Hf<sub>4</sub>AlP (101) (#124), slab thickness = 8.2 Å
functional: HSE06 hybrid DFT
E<sub>vac</sub> − E<sub>F</sub>: 3.52 eV

V<sub>2</sub>Pd<sub>3</sub> (110) (#63), slab thickness = 8.9 Å
functional: r2SCAN+rVV10
calculated band-gap energy: 0.00 eV

Ba<sub>2</sub>Au<sub>6</sub>Ge<sub>3</sub> (#157), Au<sub>i</sub><sup>0</sup>, calculated in a cell of 33 atoms
functional: HSE06 hybrid DFT
electronic density of states near the Fermi level (within about 0.4 eV): 0.319 states/eV per atom

ordered Cd<sub>0.5</sub>Hg<sub>0.5</sub>Te, Ga<sub>Hg</sub> in a sheet, 1 out of 8
functional: vdW-DF2
remark: doubtful
E<sub>vac</sub> − E<sub>F</sub>: 4.79 eV